Simulation summary

4H-ZnS, +6.75% shear strain between [1-100] and [11-20]; HSE06 hybrid DFT; computed band gap 3.24 eV [measured: unstrained ZnS (4H, P63mc): band gap = 3.85 eV]
tetragonal In₂GeTe (space group I4̄2d), -0.8% biaxial strain in the (001) plane; HSE06 hybrid DFT; computed band gap 0.43 eV
Ag2CdGeTe2Se2 (space group C2), +0.75% biaxial strain in the (100) plane; HSE12; computed band gap 0.99 eV
monoclinic TaTiGe₂Si₂ (space group C2/m); AM05; computed band gap 0.00 eV